First-principles data

CaSiSr in No. 62, temperature: 300, doping: 20 by DFT (r2SCAN) => conductivity effective mass at an electron concentration of 10²⁰ cm⁻³ and 300 K 0.36 mₑ, n-type Fermi surface complexity factor N$_{v}$*K* at 10²⁰ cm⁻³ and 300 K 1.1, n-type PF_max (best axis, 300 K, τ = 10 fs) 6.6 μW/(cm K²), conductivity effective mass at a hole concentration of 10²⁰ cm⁻³ and 300 K 0.87 mₑ, complexity factor (p-type, 10²⁰ carriers/cm³, 300 K) 3.3, p-type PF_max (best axis, 300 K, τ = 10 fs) 20.1 μW/(cm K²)
BiNa$_{2}$Tl in No. 225, temperature: 300, doping: 20 by r2SCAN with spin-orbit coupling => conductivity effective mass at an electron concentration of 10²⁰ cm⁻³ and 300 K 0.11 mₑ, conductivity effective mass at a hole concentration of 10²⁰ cm⁻³ and 300 K 0.12 mₑ
Cs$_{2}$CuSb in No. 63, temperature: 300, doping: 20 by DFT (r2SCAN) => conductivity effective mass at an electron concentration of 10²⁰ cm⁻³ and 300 K 0.59 mₑ, n-type Fermi surface complexity factor N$_{v}$*K* at 10²⁰ cm⁻³ and 300 K 7.1, n-type PF_max (best axis, 300 K, τ = 10 fs) 33.2 μW/(cm K²), conductivity effective mass at a hole concentration of 10²⁰ cm⁻³ and 300 K 2.97 mₑ, complexity factor (p-type, 10²⁰ carriers/cm³, 300 K) 1.3, p-type PF_max (best axis, 300 K, τ = 10 fs) 23.6 μW/(cm K²)
BiCaCs in No. 129, temperature: 300, doping: 20 by r2SCAN with spin-orbit coupling => conductivity effective mass at an electron concentration of 10²⁰ cm⁻³ and 300 K 0.27 mₑ, doping-optimized n-type power factor at 300 K for a 10 fs scattering time 1.7 μW/(cm K²), n-type PF_max (best axis, 300 K, τ = 10 fs) 1.8 μW/(cm K²), conductivity effective mass at a hole concentration of 10²⁰ cm⁻³ and 300 K 2.63 mₑ, power factor S²σ at optimal hole doping at 300 K for a relaxation time of 10 fs 9.2 μW/(cm K²), p-type PF_max (best axis, 300 K, τ = 10 fs) 10.8 μW/(cm K²)